DFT results

| Compound | Symmetry | Case | Method | HSE06 hole DOS effective mass without spin-orbit coupling [m_e] |
|---|---|---|---|---|
| InAl2As3 | Cmc21 | carriers: holes | HSE06 without spin-orbit coupling, at 300 K | 1.09 |
| SrMgSbCl | R-3m | carriers: holes | HSE06 without spin-orbit coupling, at 300 K | 2.56 |